First-principles data

Within DFT-r2SCAN, B on Ge's site next to Bi on Ge's site in diamond-cubic Ge (Fd-3m) (at the measured lattice, charge 0, C3v symmetry, atom: the defect's B, with 3 Ge and 1 Bi as neighbours) is found to have an ωE (stiffest axis, all other atoms clamped) of 543 cm-1, an Einstein wavenumber along the intermediate principal axis (all other atoms fixed) of 543 cm-1 and a single-atom vibrational frequency in the softest direction with all other atoms frozen of 455 cm-1.
Within DFT-r2SCAN, the V(Hf)–F(O) complex in HfSiO₄ (I4₁/amd) (charge -1, C1 symmetry, atom: the defect's F, with 1 Si and 1 Hf as neighbours) is found to have an ωE (stiffest axis, all other atoms clamped) of 670 cm-1, an Einstein wavenumber along the intermediate principal axis (all other atoms fixed) of 291 cm-1 and a single-atom vibrational frequency in the softest direction with all other atoms frozen of 227 cm-1.